Computed values

When holes in Ba₂MgAs₂ (space group Cmc2₁) is calculated with HSE06 + spin-orbit coupling, the Seebeck coefficient S at T = 600 K and doping concentration 1e+18 cm⁻³ is 568 μV/K, the Seebeck coefficient S at T = 600 K and doping concentration 1e+19 cm⁻³ is 373 μV/K, the Seebeck coefficient S at T = 600 K and doping concentration 1e+20 cm⁻³ is 199 μV/K and the Seebeck coefficient S at T = 600 K and doping concentration 1e+21 cm⁻³ is 72 μV/K.